GaSb (F-43m) with Cd on 6.25% of the Ga sites (1.1×10²¹ cm⁻³), periodic array of neutral dopants, at the undoped r2SCAN+rVV10 lattice, no spin-orbit coupling by HSE06 on r²SCAN geometries (remark: not checked against measurements) -> energy of the L valley above the CBM (undoped) 0.178 eV, change in L-valley energy upon doping, measured from the conduction band edge -0.011 eV, energy of the Δ valley (0.81 of the way from Γ to X) above the conduction band minimum in the undoped host 0.527 eV, dopant-induced change in the offset from the band edge of the conduction valley at 0.81 of the Γ–X line -0.016 eV
F-43m phase of GaP with Se-for-P substitution at 6.25% of the P positions (doping level 1.5×10²¹ cm⁻³), neutral dopants on a regular lattice, r2SCAN cell of the dopant-free crystal, SOC off by HSE06 on r²SCAN geometries (remark: not checked against measurements) -> energy of the L valley above the CBM (undoped) 0.238 eV, change in L-valley energy upon doping, measured from the conduction band edge 0.072 eV, Γ-valley energy relative to the conduction band minimum in the undoped host 0.505 eV, change with doping in the energy of the zone-centre valley relative to the conduction band edge -0.003 eV